Calculated properties

RPBE ΔSCF on r2SCAN+rVV10 geometries gives a surface Ru atom (bonded to 9 Ru, and to Ti of the adsorbate; level with the adsorbate-free surface's top heavy atom) beside intact adsorbed TiI4 on bare Ru(0001) slab (at a coverage of 0.99/nm²) (remark: its lab check passed, but had no case like this; partly dissociated, with a bond stretched by over 18%; at best metastable, as a reacted form is lower) a BE(Ru 3d5/2) relative to the Fermi edge with single-line experimental calibration of 279.66 eV and a ΔEB(Ru 3d5/2) relative to the substrate line of -0.34 eV.